Ba2AuIn3Al4 (No. 115), silicon substituting for indium (4-fold site), x_Si = 6.67% / DFT (PBEsol) / mean density of states in a window of roughly ±0.4 eV centred on EF 0.393 states/eV per atom
Ca3CuN2O (P4/mmm) / HISS / mean density of states in a window of roughly ±0.4 eV centred on EF 0.373 states/eV per atom
Ti2AlN (P63/mmc) / TASK / mean density of states in a window of roughly ±0.4 eV centred on EF 0.398 states/eV per atom
L10 NiFe, rhenium substituting for nickel, x_Re = 25% / rMS-RPBEl (remark: doubtful) / mean density of states in a window of roughly ±0.4 eV centred on EF 0.880 states/eV per atom / spin polarisation near the Fermi level -7.50 % / total spin magnetic moment of the cell 9.762 Bohr magnetons / max. atomic spin moment ms 2.307 Bohr magnetons
La4InGe (No. 11), neutral lanthanum self-interstitial, 24-atom simulation cell / r²SCAN+SOC / mean density of states in a window of roughly ±0.4 eV centred on EF 0.984 states/eV per atom
Ti4BiN2S (P-6m2), Sn substituting for Ti (site 1 of 2), 1 in 16 / r²SCAN+SOC / mean density of states in a window of roughly ±0.4 eV centred on EF 0.512 states/eV per atom
ScIr2In (No. 123), neutral iridium vacancy defect, 32-atom simulation cell / AM05 / mean density of states in a window of roughly ±0.4 eV centred on EF 0.300 states/eV per atom
BaSi2 (R-3m), La substituting for Ba, 1 in 8 / DFT (r2SCAN) (remark: doubtful) / mean density of states in a window of roughly ±0.4 eV centred on EF 0.253 states/eV per atom